First-principles data

With r2SCAN+rVV10, we obtain for lithium-doped tetragonal ZrO2 (space group P42/nmc) with Li on 6.25% of its cation sites and compensating vacancies on 4.69% of its O sites (zero pressure, one Zr30Li2O61 SQS) (remark: not checked against measurements) a Hill bulk modulus, B_H of 128 GPa and a VRH shear modulus of 43 GPa. Calculations on (Mg, Ti)-codoped w-AlN with Mg on 4.17% and Ti on 4.17% of cation sites (zero stress, one Al44Mg2Ti2N48 special quasirandom structure (SQS), single-domain) with r2SCAN+rVV10 (remark: not checked against measurements) yield a piezoelectric tensor component e33 of 1.61 C/m2, a piezoelectric tensor component e31 of -0.59 C/m2, a piezoelectric tensor component e15 of -0.29 C/m2 and a substrate-clamped piezoelectric coefficient (e31,f) of -1.10 C/m2. With HSE06 ΔSCF, we obtain for a Ga atom (bonded to 1 H at 1.83 Å and 4 N at 1.97 to 2.03 Å; bonded to the added H; 6.1 Å into the GaN from the interface at the Ga face (0001) of GaN) at interstitial H (charge -1; 5.5 Å into the GaN from the interface at the Ga face (0001) of GaN) in a stack of pseudomorphic Al0.25Ga0.75N layer on a GaN(0001) substrate (remark: atoms' shifts narrowly missed their lab check; one small model of the interface; the alloy is an ordered stand-in) a Ga 2p XPS peak shift towards higher binding energy from the mean peak position inside defect-free GaN of -0.69 eV. Calculations on the reaction Si2H6(g) + H* → SiH3* + SiH4(g) (exchange with a surface group; the two bonds swap partners) at a surface Ge atom next to Ge on H-covered Si(001)-2×1 (2.36 nm² cell) with transition-state theory on r2SCAN+rVV10 (remark: not checked against measurements) yield a log10 of the reaction rate per free site in s⁻¹ from the gas at 1 Torr and 400 °C of -11.7, a log10 of the reaction rate per free site in s⁻¹ from the gas at 1 Torr and 600 °C of -8.2, a log10 of the reaction rate per free site in s⁻¹ from the gas at 1 Torr and 800 °C of -6.0, a log10 of the reaction rate per free site in s⁻¹ from the gas at 1 Torr and 1000 °C of -4.5, a common logarithm of the rate constant in s⁻¹ for the adsorbed reactant to cross the barrier at 400 °C of -3.2 and a common logarithm of the rate constant in s⁻¹ for the adsorbed reactant to cross the barrier at 600 °C of 0.6. With DFT-r2SCAN, we obtain for an O atom (bonded to 1 In, 1 Ga and 1 Zn; 2.95 Å from the defect) at an O vacancy holding two H (charge 0; as two H on metals; the missing O was bonded to 2 In, 1 Ga and 1 Zn; nearest metals In at 2.0 Å, Ga at 2.3 Å, In at 2.5 Å, Zn at 2.5 Å and Zn at 3.4 Å) in reduced-density amorphous InGaZnO4 (ρ = 4.75 g cm⁻³) (remark: such values missed their lab check; a learned potential made the glass) a nuclear quadrupole coupling constant C_Q of ¹⁷O of 5.00 MHz and a η_Q of 0.54. With HSE06 ΔSCF on r2SCAN geometries, we obtain for a Ga atom (with a share of the trapped electrons; neighbours O at 1.88, 1.94, 2.04 and 2.07 Å; nearest metal Ga at 2.60 Å; 1.63 Å from the defect) at an O vacancy (charge 0; the missing O was bonded to 3 Ga; nearest metals Ga at 1.4 Å, Ga at 1.6 Å, Ga at 2.1 Å, Ga at 3.0 Å and Ga at 3.4 Å) in non-crystalline Ga2O3 (remark: not checked against measurements; a learned potential made the glass) a Ga 2p chemical shift in binding energy, referenced to the average of all Ga sites in the defect-free film of -0.29 eV. Calculations on a pair of neutral Al and Ir atoms in vacuum (different orbitals for different spins, lowest state found) with scalar-relativistic r2SCAN yield a N_α − N_β at R = 1.4 Å of 0.00, a N_α − N_β at R = 1.5 Å of 0.00, a N_α − N_β at R = 1.6 Å of 2, a N_α − N_β at R = 1.8 Å of 2 and a N_α − N_β at R = 2 Å of 2. Calculations on the gas-phase ion-pair formation e⁻ + RuCl2Br2 → RuClBr2⁺ + Cl⁻ + e⁻ with B2GP-PLYP-D3(BJ)//ωB97X-D3(BJ) (remark: not checked against measurements; a ground state's spin is unsure) yield a thermodynamic threshold (T = 0 K) of 8.16 eV.